{"formula": "hexagonal GaP", "case": "Ta-on-Ga substitution (Ta_Ga), 1 of 18 replaced", "xc": "PBEsol", "total magnetic moment per cell [μB]": 1.999, "maximum local spin moment [μB]": 0.949}
{"formula": "NaCl-type SnSe", "case": "Nb-on-Sn substitution (Nb_Sn), x_Nb = 12.5%", "xc": "PBEsol", "remark": "doubtful: the moment doesn't fit the electron count, so bands are partly filled on this k-mesh", "total magnetic moment per cell [μB]": 2.5, "maximum local spin moment [μB]": 1.569}
{"formula": "In7P6Sb", "sg": "R3m", "case": "neutral P vacancy (site 2 of 6), 42-atom cell", "xc": "r2SCAN+D3(BJ)-ATM", "remark": "doubtful: the moment doesn't fit the electron count, so bands are partly filled on this k-mesh", "total magnetic moment per cell [μB]": 0.625, "maximum local spin moment [μB]": 0.063}
{"formula": "TiSiO₄", "sg": "P6₃mc", "case": "neutral Ti-site vacancy (V_Ti), 36-atom supercell", "xc": "r²SCAN", "total magnetic moment per cell [μB]": 4, "maximum local spin moment [μB]": 0.721}
{"formula": "Ga₂Al₆As₅Sb₃", "sg": "Cm", "case": "neutral Sb-site vacancy (V_Sb) (site 1 of 3), 48-atom supercell", "xc": "TM", "remark": "doubtful", "total magnetic moment per cell [μB]": 1}
{"formula": "B4 MgSe", "case": "Bi-on-Mg substitution (Bi_Mg), 1 of 24 replaced", "xc": "LDA", "total magnetic moment per cell [μB]": 0.998, "maximum local spin moment [μB]": 0.321}
{"formula": "Lu2Si2O7", "sg": "C2/m", "case": "Hf substituting for Lu, 1 in 6", "xc": "r2SCAN+D3(BJ)", "total magnetic moment per cell [μB]": 1}
{"formula": "Al3B2As5", "sg": "Cm", "case": "neutral As vacancy (next to 1 B), 30-atom cell", "xc": "r²SCAN", "total magnetic moment per cell [μB]": 1, "maximum local spin moment [μB]": 0.178}
{"formula": "Na₂AcYSe₄", "sg": "P2/m", "case": "neutral Ac-site vacancy (V_Ac), 32-atom supercell", "xc": "LDA", "remark": "doubtful: the moment doesn't fit the electron count, so bands are partly filled on this k-mesh", "total magnetic moment per cell [μB]": 1.971, "maximum local spin moment [μB]": 0.180}
{"formula": "2H-NbS₂", "case": "vanadium-on-Nb substitution, 1 of 8 replaced", "xc": "HSE06+D3(BJ)", "remark": "doubtful", "total magnetic moment per cell [μB]": 5.991}
{"formula": "3R β-CuCNS", "sg": "R3m", "case": "Ge substituting for Cu, 1 in 16", "xc": "r2SCAN+D3(BJ)-ATM", "total magnetic moment per cell [μB]": 1, "maximum local spin moment [μB]": 0.134}
{"formula": "tetragonal double perovskite Ba₂HoTaO₆", "case": "F-on-O substitution (F_O) (6-fold site), x_F = 16.7%", "xc": "PBEsol", "remark": "doubtful", "total magnetic moment per cell [μB]": 3.179, "maximum local spin moment [μB]": 3.438}
{"formula": "sulphotsumoite (Bi₃Te₂S)", "case": "Cl-on-Te substitution (Cl_Te) (6-fold site), 1 of 12 replaced", "xc": "GAM", "remark": "doubtful", "total magnetic moment per cell [μB]": 0.326, "maximum local spin moment [μB]": 0.031}
{"formula": "CaOF", "sg": "C2/m", "case": "Cl-on-O substitution (Cl_O), 1 of 8 replaced", "xc": "r2SCAN+D4", "total magnetic moment per cell [μB]": 1, "maximum local spin moment [μB]": 0.752}
{"formula": "A-type Y2O3", "sg": "P-3m1", "case": "W substituting for Y, 1 in 18", "xc": "LDA", "total magnetic moment per cell [μB]": 3.001, "maximum local spin moment [μB]": 2.192}
{"formula": "Zr₆CoCl₁₅", "sg": "Im3̄m", "case": "neutral interstitial Cu atom (Cuᵢ), 44-atom supercell", "xc": "r²SCAN", "total magnetic moment per cell [μB]": 1.002, "maximum local spin moment [μB]": 0.447}
{"formula": "Zn7S4Se3", "sg": "R3m", "case": "P substituting for S (site 1 of 4), 25% P", "xc": "r²SCAN", "remark": "doubtful", "total magnetic moment per cell [μB]": 0.080, "maximum local spin moment [μB]": 0.044}
{"formula": "Mg₅VO₆", "sg": "C2/m", "case": "neutral Mg-site vacancy (v_Mg) (site 1 of 3), 36-atom supercell", "xc": "TASK", "total magnetic moment per cell [μB]": 6.991, "maximum local spin moment [μB]": 2.352}
{"formula": "Mo₃VS₆Se₂", "sg": "P3m1", "case": "neutral S antisite on the Se site (S_Se) (site 1 of 2), 36-atom supercell", "xc": "HISS", "total magnetic moment per cell [μB]": 3.123, "maximum local spin moment [μB]": 1.191}
{"formula": "Ba₄BiI₅", "sg": "Immm", "case": "neutral Ba-site vacancy (V_Ba) (6-fold site), 30-atom supercell", "xc": "r²SCAN", "total magnetic moment per cell [μB]": 2, "maximum local spin moment [μB]": 0.593}
{"formula": "Cs2AgF5", "sg": "P4/mmm", "case": "Ba substituting for Cs, 25% Ba", "xc": "r2SCAN+rVV10", "remark": "doubtful: the cells may be in different spin or electronic states, so their differences needn't come from the stated change", "total magnetic moment per cell [μB]": 3, "maximum local spin moment [μB]": 0.792}
{"formula": "Zn₇SSe₆", "sg": "Imm2", "case": "neutral Zn-site vacancy (V_Zn) (site 3 of 4), 28-atom supercell", "xc": "EV93", "remark": "doubtful", "total magnetic moment per cell [μB]": 0.303, "maximum local spin moment [μB]": 0.083}
{"formula": "α-V₂O₅", "sg": "Pmmn", "case": "Zn-on-vanadium substitution (Zn_V), 1 of 8 replaced", "xc": "LDA+U", "total magnetic moment per cell [μB]": 2.909, "maximum local spin moment [μB]": 1.645}
{"formula": "Ba₃SiO", "sg": "Imma", "case": "neutral Si-site vacancy (V_Si), 30-atom supercell", "xc": "r²SCAN", "total magnetic moment per cell [μB]": 1.926, "maximum local spin moment [μB]": 0.090}